When Y2HfSiO7 in Cm is calculated with DFT (r2SCAN) (remark: doubtful), the hole effective mass (harmonic mean over directions) is 4.397 m_0.